{"compound": "cesium cobalt oxide (CsCo4O8)", "space_group": "P63/mmc, hexagonal", "method": "r2SCAN", "bulk modulus K [GPa]": 59}
{"compound": "CsW6O16F5", "space_group": "P1, triclinic", "method": "HSE06+D3", "calculated energy band gap [eV]": 4.1}
{"compound": "praseodymium oxide (PrO)", "space_group": "Fm-3m, cubic", "method": "r2SCAN", "remark": "4f levels left out", "calculated energy band gap [eV]": 0.0}
{"compound": "calcium lead magnesium telluride (CaPbMgTe3)", "space_group": "P3m1, trigonal", "method": "HSE06", "calculated smallest valence-to-conduction band separation at the same k-point [eV]": 2.01, "calculated band gap including spin-orbit coupling [eV]": 1.25}